Compound & Space group & Functional & Small-sphere absorption in water over the 400–700 nm range [μm²/μm³] & Small-sphere absorption in water over the 700–1350 nm range [μm²/μm³] \\
\hline
DyRh3B & Pm-3m & r2SCAN & 10 & 3.5 \\